Bi2CuTaO6 (space group #14)
functional: r2SCAN with spin–orbit coupling
valence-band spin splitting Δ_v: 0.00 meV
valence-band linear Rashba/Dresselhaus spin-splitting coefficient: 0.00 eV Å
CB spin splitting: 0.00 meV
spin-splitting parameter α of the conduction band: 0.00 eV Å

AgHP2O6 (space group C2/c)
functional: r2SCAN with spin–orbit coupling
valence-band spin splitting Δ_v: 0.00 meV
valence-band linear Rashba/Dresselhaus spin-splitting coefficient: 0.00 eV Å
CB spin splitting: 0.00 meV
spin-splitting parameter α of the conduction band: 0.00 eV Å

ZnIn2F4 (space group #11)
functional: r2SCAN with spin–orbit coupling
valence-band spin splitting Δ_v: 0.00 meV
valence-band linear Rashba/Dresselhaus spin-splitting coefficient: 0.00 eV Å
CB spin splitting: 0.00 meV
spin-splitting parameter α of the conduction band: 0.00 eV Å

Na3AgSn2O6 (space group #12)
functional: r2SCAN with spin–orbit coupling
valence-band spin splitting Δ_v: 0.00 meV
valence-band linear Rashba/Dresselhaus spin-splitting coefficient: 0.00 eV Å
CB spin splitting: 0.00 meV
spin-splitting parameter α of the conduction band: 0.00 eV Å

LuCd2SbO6 (space group R3)
functional: r2SCAN with spin–orbit coupling
valence-band spin splitting Δ_v: 26 meV
CB spin splitting: 0.00 meV

21H-carborundum (space group #156)
functional: r2SCAN with spin–orbit coupling
valence-band spin splitting Δ_v: 0.00 meV
CB spin splitting: 0.00 meV

Rb2NaHfOF5 (space group #107)
functional: r2SCAN with spin–orbit coupling
valence-band spin splitting Δ_v: 0.00 meV
CB spin splitting: 0.00 meV

CsReCl4 (space group #40)
functional: r2SCAN with spin–orbit coupling
valence-band spin splitting Δ_v: 3 meV
CB spin splitting: 0.00 meV

PaHS2 (space group #160)
functional: r2SCAN with spin–orbit coupling
valence-band spin splitting Δ_v: 4 meV
CB spin splitting: 120 meV

Ta3Ni5Sb5 (space group #5)
functional: r2SCAN with spin–orbit coupling
valence-band spin splitting Δ_v: 10 meV
valence-band linear Rashba/Dresselhaus spin-splitting coefficient: 0.18 eV Å
CB spin splitting: 7 meV

ZnSiTeO6 (space group #163)
functional: r2SCAN with spin–orbit coupling
valence-band spin splitting Δ_v: 0.00 meV
valence-band linear Rashba/Dresselhaus spin-splitting coefficient: 0.00 eV Å
CB spin splitting: 0.00 meV
spin-splitting parameter α of the conduction band: 0.00 eV Å

KLu(SeO4)2 (space group #148)
functional: r2SCAN with spin–orbit coupling
valence-band spin splitting Δ_v: 0.00 meV
valence-band linear Rashba/Dresselhaus spin-splitting coefficient: 0.00 eV Å
CB spin splitting: 0.00 meV
spin-splitting parameter α of the conduction band: 0.00 eV Å